COOH adsorbed on the Mo(321) surface precovered with 7.2 × 10^14 Cl atoms/cm², simulation cell of 1.11 nm² in the surface plane by rev-vdW-DF2 -> shortest bond from adsorbate O to surface Mo 2.15 Å, shortest bond from adsorbate C to surface Mo 2.14 Å, longest O-C bond length within the adsorbate 1.34 Å, O-H bond length within the adsorbate 0.99 Å
a-InGaO (In:Ga = 3:1), O atom (bonded to 3 In and 1 Ga at 1.90 to 2.26 Å), quenched, defect-free, sample ID 8 by LAK on r2SCAN geometries (remark: such values missed their lab check; a learned potential made the glass) -> quadrupole coupling C_Q of ¹⁷O 2.83 MHz